Calculated properties

LDA gives In6Te5S (Cm) (remark: doubtful: it includes the strain energy of another functional's geometry) a formation energy of -0.3 eV/atom.
r²SCAN predicts that Cr$_4$NbHf (F$\bar{4}$3m, no. 216) (+3% (110) biaxial strain) (remark: without LO-TO splitting) has a highest zone-center phonon of 364 cm-1.
r2SCAN+D4 gives NaInO2 (R-3m) (remark: without LO-TO splitting) a highest zone-center phonon of 498 cm-1.
HSE03 gives MgCuAg$_2$ (Pmm2, no. 25) a theoretical band gap of 0.0 eV.
PBEsol gives Zn$_5$Hg$_2$MgSe$_8$ (P3m1, no. 156) a volume of 24 Å³/atom.
TASK gives ordered BeSe$_{0.25}$Te$_{0.75}$ (P$\bar{4}$m2, no. 115) (under an applied pressure of 2 GPa) a theoretical band gap of 3.0 eV.
r²SCAN predicts that GaZn$_2$Ti$_3$ (P4/mmm, no. 123) (-1.5% (001) biaxial strain) has a volume of 15 Å³/atom.
SOGGA predicts that ordered AlP$_{0.6}$As$_{0.4}$ (I$\bar{4}$m2, no. 119) has a theoretical smallest direct gap of 1.395 eV.